## alpha-quartz SiO₂, Cr_{Si} defect, 0 charge state, S = 1, near-C2 symmetry
DD-PBE0 on HSE06 geometries results
net spin on all the Cr atoms: 1.85 electrons
net spin on all the O atoms: 0.14 electrons
net spin on all the Si atoms: 0.01 electrons

## diamond cubic Si, Crᵢ defect, +1 charge state, S = 5/2, nearly tetrahedral (Td) symmetry
DFT-HSE06 results
net spin on all the Cr atoms: 3.96 electrons
net spin on all the Si atoms: 1.03 electrons

## wurtzite GaN, Cr_{Ga} defect, charge state 0, total spin 3/2, approximate point group C1
r2SCAN on HSE06 geometries results
net spin on all the Cr atoms: 2.75 electrons
net spin on all the Ga atoms: 0.12 electrons
net spin on all the N atoms: 0.13 electrons

## c-In₂O₃, Cr_{In} defect, charge state 0, total spin 3/2, In site with CN = 6 (avg. In–O 2.18 Å), point group ≈ S₆
PBEsol on HSE06 geometries results
net spin on all the Cr atoms: 2.73 electrons
net spin on all the In atoms: 0.13 electrons
net spin on all the O atoms: 0.15 electrons

## beta-Si₃N₄, Cr_{Si} defect, charge state 0, S = 1, approximately Cs symmetry
DD-PBE0 on HSE06 geometries results
net spin on all the Cr atoms: 1.91 electrons
net spin on all the N atoms: 0.04 electrons
net spin on all the Si atoms: 0.05 electrons

## β-Ga2O3 (space group C2/m), Cr on Ga's site, charge +1, spin 1, on the Ga site with 6 O at a mean 2.00 Å, about Cs symmetry
PBEsol on HSE06 geometries results
net spin on all the Cr atoms: 1.94 electrons
net spin on all the Ga atoms: 0.05 electrons
net spin on all the O atoms: 0.01 electrons